HfGeO4 [P21212, orthorhombic], neutral O self-interstitial (O_{i}), 24-atom simulation cell, with respect to the elemental phases by hybrid DFT (HSE06) (remark: doubtful: it includes the strain energy of another functional's geometry) → formation energy 2.40 eV
Au3Cu4InSn8 [P3m1, trigonal], neutral Sn-site vacancy (V_{Sn}) (site 4 of 8), 48-atom simulation cell, with respect to the elemental phases by AM05 (remark: doubtful: it includes the strain energy of another functional's geometry) → formation energy 2.03 eV
Rb2TaSCl5 [I4mm], neutral Cl vacancy (5-fold site), 36-atom cell, from the pure elements by r2SCAN+rVV10 → formation energy 2.97 eV
MgY4Rh5 [P4/mmm, tetragonal], neutral Rh-site vacancy (V_{Rh}) (site 1 of 3), 40-atom simulation cell, with respect to the elemental phases by SevenNet-l3i5 (machine-learned potential) → formation energy 1.48 eV
Mg5LaY2 [I4/mmm, tetragonal], neutral B in an interstitial position (B_{i}), 40-atom simulation cell, with respect to the elemental phases by hybrid DFT (HSE06) (remark: doubtful: it includes the strain energy of another functional's geometry) → formation energy 0.29 eV
YNb2Fe2 [I4/mmm, tetragonal], neutral N in an interstitial position (N_{i}), 25-atom simulation cell, with respect to the elemental phases by PET-OMat-S (machine-learned potential) → formation energy -1.33 eV
YRh7 [Fm-3m, cubic], neutral Rh-site vacancy (V_{Rh}) (next to 12 Rh), Y-rich limit, 32-atom supercell by DFT (r2SCAN) → formation energy 2.66 eV
GaAl3PAs3 [P3m1], neutral As-on-Ga antisite, 32-atom cell, from the pure elements by MACE-MPA-0 (machine-learned potential) → formation energy 1.36 eV